DFT results

rock salt-type Ga0.75Sc0.25N:In (4.17% of cations), 0 GPa, Ga34Sc12In2N48 quasirandom supercell, single configuration by r²SCAN+rVV10 -> effective coordination number of Ga 5.9, mean bond length of Ga 2.131 Å, effective coordination number of Sc 6.0, mean bond length of Sc 2.197 Å, effective coordination number of In 5.9, mean bond length of In 2.220 Å
bis(1-dimethylamino-2-propoxo)nickel adsorbed on hydroxylated α-Al2O3(0001), with 15.3 bridging OH per nm², molecular adsorption, coverage 0.73 nm⁻² by ωB97M-V//r²SCAN+rVV10 (remark: not checked against measurements) -> adsorption energy (negative if bound) -1.42 eV
amorphous Si3N4 with 4.3 NH2 and 4.3 NH per nm², reaction [C6H4N3]* + HfCl4 → Cl* + [C6H4N3]HfCl3 at a full inhibitor layer of benzotriazole (bound by benzotriazole + NH2* → C6H4N3* + NH3; 3.4 per nm²), 1.16 nm² cell by r²SCAN+rVV10 (remark: one patch of a glass that a learned potential made; the slab has a lower form) -> reacting Hf-N distance at the transition state 2.41 Å, reacting Cl-Si distance at the transition state 2.30 Å, reacting Hf-Cl distance at the transition state 2.62 Å, reacting N-Si distance at the transition state 2.52 Å
the aqueous oxidation of the In-P bond of InCl2(H2O)-PH2 (a cluster model of InP) by Br2, 3 further explicit waters, etchant at 1 mol/L, multistep oxidation by ωB97M-V/C-PCM//B3LYP-D4 (remark: this method missed its lab check; the change with temperature is unreliable; rough, as its top isn't a saddle; the metal has fewer neighbors than in many solids, so may react far more easily than its film; the metal may hold too few waters; ωB97M-V's barriers on metals are below measured ones) -> log10 of the Eyring rate per bond in s⁻¹ (80 °C, 1 mol/L of etchant) 8.9